First-principles data

shorted capacitor of wurtzite Al0.67Sc0.33N (0001) on Pt(111) and under Hf-ended HfN(111), 8 cation planes thick, ordered alloy with zigzag chains of the rarer cation, fcc Pt and rock-salt HfN strained to fit the film, abrupt single-domain model, polarized toward the top interface by TASK on r²SCAN+rVV10 geometries (remark: the same calculation in HSE06 missed its lab check) -> φBn at the interface where P points from the electrode into the film 2.12 eV, φBn at the interface where P points from the film into the electrode 0.62 eV, EF − EV at the interface that the polarisation points away from 1.50 eV, hole injection barrier at the electrode to which the polarization points 3.00 eV
inward diffusion of O at the Rh(100) surface, 1.7 O atoms/nm², from its most stable site up to 2.15 Å deep to that 2.15 to 4.3 Å deep by RPBE on rescaled rev-vdW-DF2 geometries (remark: not checked against measurements; the saddle leads to a state with a displaced host atom; not the effective barrier, as the route passes a lower minimum that would trap the atom) -> saddle-point energy relative to the initial site, ZPE not included 2.16 eV
4H-SiC, scandium substituting for silicon adjacent to aluminum substituting for silicon, 4H polytype, charge -1, spin 1/2, on the hexagonal site of Si and the quasi-cubic site of Si, about Cs symmetry, nucleus: Si with 4 C at 1.83 to 1.88 Å, 1.83 Å from the atom with the most spin, mean of 2 alike by hybrid DFT (HSE06) -> spin density integrated over the atom's Voronoi cell 0.003 electrons, integrated s spin density inside the atomic PAW sphere -0.003 electrons, local p-channel spin population (PAW-sphere projection) -0.008 electrons, d-orbital spin population in the atom's PAW sphere 0.010 electrons
In-Ga-O in the amorphous phase (In:Ga at. ratio 1:2), Ga atom (bonded to 5 O; 3.70 Å from the defect) at an O vacancy holding two H (charge +2; as one H on metal and a hydroxyl; the missing O was bonded to 1 In and 2 Ga; nearest metals Ga at 1.9 Å, In at 2.2 Å, Ga at 2.5 Å, Ga at 2.8 Å and Ga at 3.6 Å) by DFT (r2SCAN) (remark: such values missed their lab check; a learned potential made the glass) -> ⁷¹Ga C_Q -25.5 MHz, quadrupolar asymmetry parameter ηQ 0.59
gas-phase reaction CuI → Cu + I by a collision-limit estimate on CCSD(T)//PBE0-D3(BJ) with Lindemann falloff (remark: not checked against measurements; the program warned about an electronic state) -> log10 of the upper limit to the rate constant in s⁻¹ at 300 °C in 100 Pa of N2 -17.8
SrF2(111), reaction Sr(CH3COO)* + F* + CH3COOH(g) → Sr(CH3COO)2* + HF(g) at a top Sr atom (originally bonded to 7 F), cell area 1.29 nm² by ωB97M-V//r²SCAN+rVV10 (remark: not checked against measurements) -> reaction energy of the ligand's uptake 0.04 eV
Ga-Zn-O in the amorphous phase (Ga:Zn at. ratio 5:1), O atom (bonded to 3 Ga; to 2 Ga without the defect; 3.24 Å from the defect) at interstitial H (charge +1; as a hydroxyl; nearest metals Ga at 2.5 Å, Ga at 2.6 Å, Ga at 2.6 Å, Ga at 2.7 Å and Ga at 3.3 Å) by HSE06 on r²SCAN geometries (remark: such values missed their lab check; a learned potential made the glass; includes a lasting rearrangement of the glass) -> electric quadrupole coupling constant C_Q of the O-17 nucleus 5.85 MHz
Mo2C (Pbcn), Li migration by the vacancy mechanism, on Mo's site, paired with a vacancy of Mo, axes a < c < b by DFT (r2SCAN) -> q_Bader(Li) at the transition state 0.86 e, magnetic moment of Li at the transition state 0 Bohr magnetons, saddle-point relaxation volume -3.4 Å3, d_min(Li-C) at the TS 2.09 Å